Calculated properties

r²SCAN gives a H interstitial defect in cuprite Cu₂O a nearest-neighbour H–Cu distance, charge state +1 of 1.78 Å, a nearest-neighbour H–Cu distance, charge state 0 of 1.79 Å and a nearest-neighbour H–Cu distance, charge state -1 of 1.56 Å.

r2SCAN+rVV10 predicts that polar orthorhombic HfO₂ with Si substituting for 6.25% of the cations (clamped to the polar phase's (001) plane at -2% biaxial strain, in its own lowest orientation, one quasi-random Hf30Si2O64 cell) has a cell volume normalized per cation site of 32.08 Å³, an average polar anion displacement relative to the fluorite structure of 0.254 Å and a σ_in-plane, mean (+ tensile, − compressive) of -8.5 GPa.

LAK ΔSCF on r2SCAN geometries gives a Ta atom (bonded to 6 N at 2.02 to 2.44 Å and 2 Ta at 2.72 to 2.76 Å; 2.0 Å into the electrode from the electrode's outer plane) in a stack of monoclinic HfO₂(001) slab confined between the (001) faces of two TaN electrodes (remark: atoms' shifts narrowly missed their lab check; one small model of the interface; the stack has a lower, rebuilt form) a Ta 4f core-level shift relative to the free TaF₅ molecule (solid BE from E_F, molecular BE from E_vac) of -12.12 eV and a Ta 4f core-level shift relative to the mean binding energy inside the electrode of -0.25 eV.

r2SCAN-D4//ωB97X-D3(BJ) predicts that the gas-phase dissociation BMe2(iPr) → BMe(iPr) + CH3 (remark: not checked against measurements) has a BDE at 0 K of 4.07 eV.

BEEF-vdW on rescaled rev-vdW-DF2 geometries predicts that C_Co in CoSi(100) (Co/Si-terminated, site depth 4.3 Å) (C relaxes off the site) (remark: the same calculation in rev-vdW-DF2 missed its lab check on pure metals; the clean slab may be magnetic; run without spin, though it may be magnetic) has a substitutional incorporation energy of C from CH₄ gas, with 2 H₂ released and the displaced Co placed in ferromagnetic solid Co of 5.69 eV.

r2SCAN-D4//ωB97X-D3(BJ) gives the gas-phase ion-pair formation e⁻ + InCl2(OSiMe3) → InCl2⁻ + OSiMe3⁺ (rearranged) + e⁻ (remark: not checked against measurements) a minimum energy thermochemically required for the reaction at 0 K of 6.40 eV.

GGA-PBEsol gives Sn-substituted α-PbO₂-type TiO₂ (3 Sn_Ti per 8 f.u.) (one quasi-random cell, stress-free) (remark: the same calculation in r2SCAN+rVV10 missed its lab check; these methods wrongly put other TiO2 phases below rutile; the α-PbO2-type cell's phonons weren't tested) a ΔE_tot w.r.t. the rutile-type phase of -23.7 meV per formula unit.

transition-state theory on r2SCAN+rVV10 gives tricarbonyl(trimethylenemethane)ruthenium adsorbed on a full inhibitor layer of 1,3-dimethylimidazol-2-ylidene (bound by IMe → C5H7N2* + ½ H2; 3.8 per nm²), less one molecule per cell, on clean Ru(0001) (1.57 nm² cell, gas at 10 Pa) (remark: not checked against measurements; the adsorbed precursor has a lower state, perhaps behind a barrier; with estimated vibrations) a log10 of the fractional coverage of physisorbed or chemisorbed intact molecules in equilibrium with the gas at 250 °C, not counting reactions of -6.1.